DFT results

| Crystal | System | Functional | Remark | Shortest Al-Ni contact [angstrom] | Shortest Al-Si contact [angstrom] | Solute-induced expansion normal to the boundary (relative to the clean boundary) [angstrom] |
|---|---|---|---|---|---|---|
| MnP-type NiSi (111) twin boundary with Al in place of Si | 0.88 solutes per nm² of boundary | r2SCAN meta-GGA | the solute's site lies off the boundary plane | 2.38 | 2.64 | 0.01 |